[LAK on r²SCAN geometries] Ga2O3 in the amorphous state, Ga atom (bonded to 4 O; to 5 O without the defect; 2.10 Å from the defect) at an O vacancy (charge +2; the missing O was bonded to 3 Ga; nearest metals Ga at 1.6 Å, Ga at 2.0 Å, Ga at 2.1 Å, Ga at 3.6 Å and Ga at 3.6 Å) (remark: such values missed their lab check; a learned potential made the glass; includes a lasting rearrangement of the glass): nuclear quadrupole coupling constant C_Q of ⁷¹Ga = 13.2 MHz